Computed values

With PET-MAD-S 1.6 (machine-learned potential), we obtain for CsF₆KZr in P312 ((10-10) in-plane biaxial strain of -4.5%) an energy relative to the unstrained cell of 5.095 meV/atom and a mean in-plane stress, positive in tension of -0.818 GPa. With MACE-MPA-0 (machine-learned potential), we obtain for AlCu₆Zr in P4/mmm a shear modulus (Hill average) of 32.84 GPa, a Young's modulus (Hill average) of 90.86 GPa, an elastic constant C11 of 181.4 GPa, an elastic constant C12 of 80.35 GPa, an elastic constant C13 of 126.6 GPa and an elastic constant C33 of 140.7 GPa. With HISS, we obtain for WS3 in Imma a theoretical band gap of 0.00 eV. Calculations on C₃HfTiW in Imm2 with vdW-DF-C09 yield a volume of 10.8 Å³/atom. With r2SCAN, we obtain for Cs2AgRhCl6 in P-3m1 (+2% biaxial strain in the (10-10) plane, other dimensions held) an energy relative to the unstrained cell of 1.805 meV/atom and a mean in-plane stress, positive in tension of 0.466 GPa. Calculations on thortveitite-type Sc2Ge2O7 in C2/m with HSE06 yield a theoretical smallest direct gap of 6.402 eV. With AM05, we obtain for C₂NNbZr₂ in P-3m1 a density of states within about 0.2 eV of the Fermi level of 0.253 states/eV per atom. Calculations on AgCuZn₂ in Pmm2 with r2SCAN yield a lattice constant a of 2.846 Å, a lattice constant b of 4.364 Å, a lattice constant c of 4.535 Å, a density of 8.911 g/cm³ and a mean distance to the nearest neighbour of 2.631 Å. With PBEsol, we obtain for Ca2PCl in R-3m a density of 2.470 g/cm³, a mean distance to the nearest neighbour of 2.852 Å, a lattice constant a of 4.135 Å, a lattice constant c of 19.97 Å and a mean distance from the Cl site to its 6 nearest neighbours of 3.043 Å. Calculations on ordered AlP₀.₅Sb₀.₅ in R3m with optB88-vdW yield a lowest optical phonon at the zone centre (negative if imaginary) of 45.94 cm⁻¹. Calculations on Ga5N2P2As in R3m with HSE06 yield a theoretical band gap of 0.00 eV. Calculations on CaF₆Mn in R-3 (+1.5% biaxial strain in (0001), no Poisson relaxation) with r²SCAN+rVV10 (remark: doubtful: it relaxed to a cell whose proportions differ from the given one's by over 8%) yield a largest spin moment on one atom of 2.569 μB, an energy relative to the unstrained cell of 0.811 meV/atom and a mean in-plane stress, positive in tension of 0.630 GPa. With HLE16, we obtain for AgGaMgTe₃ in Cm (remark: doubtful) a mean electronic relative permittivity of 6.370 and a long-wavelength refractive index (mean over directions) of 2.524. With r2SCAN, we obtain for Sc4Ag4Al3Ga in Imm2 an energy of formation of -0.42 eV/atom. Calculations on YNi4Ga in Cmmm with PET-OMat-S (machine-learned potential) yield a bulk modulus of 141 GPa. With r2SCAN, we obtain for BaBi₂CaI₂O₄ in Amm2 ((001) in-plane biaxial strain of +2%) (remark: without LO-TO splitting) a top optical phonon of 519 cm-1.